{"compound": "(110)-oriented orthorhombic Sr₅Al₂As₆ surface", "space_group": "Pbam", "system": "outermost layer Al, subsurface As", "method": "r2SCAN+rVV10", "work function [eV]": 4.52}
{"compound": "cubic Ge(SeO₃)₂", "space_group": "Pa3̄", "system": "F incorporated on the O sublattice", "method": "r2SCAN with HSE06 band edges", "unpaired electrons (charge +1)": 0.00, "unpaired electrons (charge 0)": 1, "unpaired electrons (charge -1)": 0.00}
{"compound": "K3DyAs2S8", "space_group": "C2/c", "system": "(110) surface, ending in K over As", "method": "r2SCAN+rVV10", "outer atoms move out from slab middle (K) [Å]": -0.44}
{"compound": "(331̄)-oriented monoclinic MgZn₂Te₃ surface", "space_group": "Cc", "system": "outermost layer MgZn₂Te₃, subsurface MgZn₂Te₃, from the bulk band edges", "method": "HSE", "electron affinity [eV]": 3.29}
{"compound": "Mn3Au11", "space_group": "C2/m", "system": "(20-1) surface, ending in half a plane of Au over half a plane of Au, half a plane of Au, Au, Au and Mn", "method": "r²SCAN", "outer atoms move out from slab middle (Au) [Å]": -0.21}
{"compound": "CaTi2O5", "space_group": "Pbam", "system": "(100) surface, ending in 2 O over Ca and TiO2, from the bulk band edges", "method": "HSE", "ionization energy [eV]": 8.09}
{"compound": "chalcopyrite BeSiN₂", "system": "vacant Be site, at the defect's most favorable μ limit", "method": "r2SCAN with HSE06 band edges", "formation energy with Fermi level at valence band top (charge +4) [eV]": 3.33, "formation energy with Fermi level at valence band top (charge -1) [eV]": 7.19, "formation energy with Fermi level at valence band top (charge -2) [eV]": 9.87}
{"compound": "alpha-Al₂O₃", "system": "Cl incorporated on the O sublattice", "method": "HSE", "net spin moment (charge +1) [μB]": 0}
{"compound": "(201̄)-oriented monoclinic Ti₈S₃ surface", "space_group": "C2/m", "system": "outermost layer S (out of TiS), subsurface TiS", "method": "r²SCAN", "work function [eV]": 3.84}
{"compound": "(101̄1)-oriented NiAs-type NiSb surface", "system": "outermost layer a half layer of Ni, subsurface Sb", "method": "r²SCAN", "surface energy [J/m²]": 1.06}
{"compound": "(101)-oriented orthorhombic K₂PO₃F surface", "space_group": "Pnma", "system": "outermost layer F, subsurface F", "method": "r²SCAN", "filled surface states above valence top [eV]": 0.63, "empty surface states below conduction bottom [eV]": 0.37, "tensile surface stress averaged over directions [N/m]": -0.1}
{"compound": "tetragonal AgCuZnSnTe₄", "space_group": "I4̄", "system": "vacant Cu site, at the defect's most favorable μ limit", "method": "r2SCAN+rVV10 with HSE06 band edges", "formation energy with Fermi level in mid gap [eV]": 0.28}
{"compound": "monoclinic Al₄(P₂S₆)₃", "space_group": "C2", "system": "As incorporated on the S sublattice, crystallographic site 4c, frac. coords. [0.08, 0.18, 0.23]", "method": "r2SCAN+rVV10 with HSE06 band edges", "zero phonon line (electron capture at charge 0) [eV]": 1.93, "relaxation energy (electron capture at charge 0) [eV]": 0.64, "mean phonon energy (electron capture at charge 0) [meV]": 37, "lower bound on the Huang Rhys factor (electron capture at charge 0)": 17.2, "classical barrier to nonradiative capture (electron capture at charge 0) [eV]": 0.66, "emission peak if radiative (electron capture at charge 0) [eV]": 1.29}
{"compound": "(011)-oriented orthorhombic Pb₆CdTeO₁₀ surface", "space_group": "C222₁", "system": "outermost layer O (out of CdO), subsurface 2 Pb (out of Pb₂O₂), 2 O (out of Pb₂O₂), PbO, Cd (out of CdO) and O, from the bulk band edges", "method": "r²SCAN", "electron affinity [eV]": 3.10}
{"compound": "RbMgPO4", "space_group": "Pnma", "system": "(001) surface, ending in O over Rb", "method": "r²SCAN", "outer atoms move out from slab middle (O) [Å]": -0.51}
{"compound": "(102)-oriented tetragonal In₄As₃Te surface", "space_group": "I4̄2m", "system": "outermost layer In, subsurface In₂As₃Te", "method": "r2SCAN+rVV10", "work function [eV]": 4.07}
{"compound": "(101̄1)-oriented rhombohedral Li₃SrMnN₃ surface", "space_group": "R3̄", "system": "outermost layer Li, subsurface N", "method": "r²SCAN", "moment within spheres of topmost atoms (Mn) [μB]": 1.69}
{"compound": "chalcopyrite BeSiAs2", "space_group": "I-42d", "system": "P on Si's site", "method": "r2SCAN with HSE06 band edges", "transition level above valence band (+1/0) [eV]": 1.27, "transition level below conduction band (+1/0) [eV]": 0.39}
{"compound": "(100)-oriented tetragonal PtCu₂Zn surface", "space_group": "P4/mmm", "system": "outermost layer a half layer of CuZn, subsurface PtCu", "method": "r²SCAN", "tensile surface stress averaged over directions [N/m]": 1.3}
{"compound": "(100)-oriented cotunnite-type CaF₂ surface", "system": "outermost layer F, subsurface F and 2 Ca", "method": "r²SCAN", "outer atoms move out from slab middle (F) [Å]": -0.33}
{"compound": "zincblende GaAs", "system": "Te–H complex (Te_As–Hᵢ)", "method": "HSE", "net spin moment (charge +2) [μB]": 0, "net spin moment (charge 0) [μB]": 0}
{"compound": "wurtzite ZnO", "space_group": "P63mc", "system": "Al on Zn's site next to interstitial H", "method": "r²SCAN", "binding energy (positive if they attract) (Al_Zn(+1) + H_i(+1) → Al_Zn–H_i(+2)) [eV]": -0.53}
{"compound": "MgO", "space_group": "Fm-3m", "system": "vacancy of Mg next to a vacancy of Mg", "method": "HSE", "binding energy (positive if they attract) (v_Mg(-1) + v_Mg(-1) → v_Mg–v_Mg(-2)) [eV]": 0.57, "binding energy (positive if they attract) (v_Mg(-2) + v_Mg(-1) → v_Mg–v_Mg(-3)) [eV]": -0.40}
{"compound": "(1̄11)-oriented triclinic C₁₄H₂₀CoCuN₄O₁₂ surface", "space_group": "P1̄", "system": "outermost layer H, subsurface H and O", "method": "r2SCAN+rVV10", "surface energy [J/m²]": 0.21}
{"compound": "rhombohedral Y₆MoO₁₂", "space_group": "R3̄", "system": "neutral vacant Mo site, Mo-rich growth conditions", "method": "r²SCAN", "unrelaxed formation energy [eV]": 18.30, "change of net moment [μB]": 0.0}
{"compound": "cubic Mn", "space_group": "P4₁32", "system": "Al as a dilute alloying solute", "method": "r²SCAN", "remark": "it replaces Mn", "heat of solution from its element [eV]": -0.77, "change of volume [Å³ per solute atom]": -1.9}
{"compound": "SrGeO3", "space_group": "P-1", "system": "N on O's site, site 2i at 0.31 0.63 0.67", "method": "HSE", "transition level above valence band (+3/+1) [eV]": 0.94, "transition level below conduction band (+3/+1) [eV]": 4.31, "transition level above valence band (+1/0) [eV]": 1.87, "transition level below conduction band (+1/0) [eV]": 3.38, "transition level above valence band (0/-1) [eV]": 2.31, "transition level below conduction band (0/-1) [eV]": 2.93}
{"compound": "Ca₀.₃₅Sr₀.₆₅WO₄", "space_group": "I4₁/a", "system": "randomly mixed alloy", "method": "r²SCAN", "mixing energy [meV/atom]": 5.4, "interaction parameter [eV per shared site]": 0.143, "density [g/cm³]": 6.27, "volume above Vegard's law [%]": 0.1}
{"compound": "(100)-oriented cubic ScMgCo₄ surface", "space_group": "F4̄3m", "system": "outermost layer a half layer of Mg, subsurface 2 Co", "method": "r²SCAN", "work function [eV]": 3.98}
{"compound": "Zn₀.₇₅Co₀.₂₅Pt", "space_group": "P4/mmm", "system": "randomly mixed alloy", "method": "r²SCAN", "mixing energy [meV/atom]": 20.0, "interaction parameter [eV per shared site]": 0.213, "net spin moment [μB/atom]": 0.31, "density [g/cm³]": 15.32, "volume above Vegard's law [%]": 0.5}
{"compound": "monoclinic Zn₂TeS", "space_group": "Cm", "system": "vacant Te site, 2a site, fractional coordinates 0.43, 0, 0.79, growth limit where the defect forms most readily", "method": "r2SCAN with HSE06 band edges", "remark": "further charges may be stable", "formation energy with Fermi level in mid gap [eV]": 2.19}
{"compound": "(010)-oriented monoclinic KEr(SO₄)₂ surface", "space_group": "P2₁/c", "system": "outermost layer O, subsurface K", "method": "r²SCAN", "outer atoms move out from slab middle (O) [Å]": -0.17}